DFT results

* V4SiTe8 in F-43m, #216: DFT-HSE06 net magnetization 0.61 Bohr magnetons per atom
* CuNiO2 in C2/m, #12, (001) plane strained biaxially by -1%: r²SCAN+rVV10 (remark: doubtful) net magnetization 0.25 Bohr magnetons per atom
* VAlO3 in R-3, #148: PBEsol+SOC net magnetization 0.40 Bohr magnetons per atom
* cesium hexafluoroosmate(V) in R-3, #148, uniaxially strained by +3% along [1-100], zero transverse strain: DFT-HSE06 net magnetization 0.38 Bohr magnetons per atom
* FePdPt2 in P4/mmm, #123, +0.75% [110] uniaxial strain: DFT (LDA) net magnetization 1.04 Bohr magnetons per atom
* FeGa in Cmcm: DFT (LDA) (remark: not the ground state) net magnetization 0.90 Bohr magnetons per atom
* BaMo2O4 in I41/amd, #141, cell parameters taken from CaMo2O4: LDA+U net magnetization 0.00 Bohr magnetons per atom
* NbRhCo4 in F-43m, #216: HISS net magnetization 1.21 Bohr magnetons per atom
* CaFe2Al3 in P4/mmm, #123, +2.25% [110]/[001] shear strain: DFT (LDA) net magnetization 0.42 Bohr magnetons per atom
* Ba3FeBi2O9 in P-3m1, #164: OFR2 net magnetization 0.28 Bohr magnetons per atom
* NbRhCo2Ni2 in Imm2: DFT-PBEsol net magnetization 0.53 Bohr magnetons per atom
* NbCo5 in Cmmm, #65: PBEsol+SOC net magnetization 0.85 Bohr magnetons per atom
* Ti4NbCu3 in P4/mmm, #123: DFT-PBEsol (remark: doubtful) net magnetization 0.24 Bohr magnetons per atom
* NiNO2F6 in Cmmm, #65, P = 1.5 GPa: PBEsol+SOC net magnetization 0.10 Bohr magnetons per atom
* CrB-type YCo in Cmcm: DFT-HSE06 net magnetization 0.31 Bohr magnetons per atom [experiment: YCo (amorphous): saturation moment per atom 0.3 μB (film, 4.2 K)]
* TiAgF6 in P-1, #2, (001) plane strained biaxially by +0.5%: DFT-HSE06 net magnetization 0.12 Bohr magnetons per atom
* Ti2NbCo6Ga3 in Immm, #71: r²SCAN+rVV10 net magnetization 0.33 Bohr magnetons per atom
* Hf4Fe in I4/m, #87, P = 6 GPa: DFT-PBEsol net magnetization 0.04 Bohr magnetons per atom
* Fe2CoIr6 in P-31m, #162, (0001) plane strained biaxially by +3%: DFT-PBEsol net magnetization 0.76 Bohr magnetons per atom
* ZrCo2Ge in Immm: DFT-PBEsol net magnetization 0.50 Bohr magnetons per atom
* Nb2CoIr3 in C2/m, #12: DFT-PBEsol net magnetization 0.12 Bohr magnetons per atom
* MnPtCoNi5 in P4/mmm, #123: DFT-PBEsol net magnetization 1.02 Bohr magnetons per atom
* Co2NiMgN in P4/mmm, #123: SCAN net magnetization 0.65 Bohr magnetons per atom
* LiNi in R-3m, #166, cell parameters taken from MgNi: PBEsol+SOC net magnetization 0.06 Bohr magnetons per atom